## TiVW in I4mm
SevenNet-l3i5 (machine-learned potential) results
lowest optical phonon frequency at Γ (imaginary shown as negative): 149.9 cm⁻¹

## TiTaW2 in F-43m
r²SCAN results
B_0: 232 GPa

## LaTi2Ir2 in I4/mmm
PET-MAD-S 1.6 (machine-learned potential) results
Voigt–Reuss–Hill shear modulus: 36.41 GPa
isotropic Young's modulus in the Voigt–Reuss–Hill (VRH) scheme: 99.07 GPa
elastic stiffness constant C11: 182.3 GPa
elastic stiffness constant C12: 103.0 GPa
elastic stiffness constant C13: 72.08 GPa
elastic stiffness constant C33: 205.5 GPa

## LaYHgZn in F-43m
HSE results
remark: without LO-TO splitting
highest phonon wavenumber at q = 0 (without LO–TO splitting): 127 cm⁻¹

## MoPt2 in I4/mmm
GGA-PBEsol results
calculated band-gap energy: 0.00 eV

## Hf2TiSSe5 in Cm, under 6 GPa pressure
optB88-vdW results
mean atomic volume: 21.5 A^3/atom

## Na2CsNbO4 in I-42m
HISS results
calculated lowest direct bandgap: 6.282 eV

## Y3InAg2 in P-3m1
PET-OMAD-S (machine-learned potential) results
polycrystalline transverse sound velocity: 1.871 km/s
Debye temperature derived from elastic moduli: 217.1 K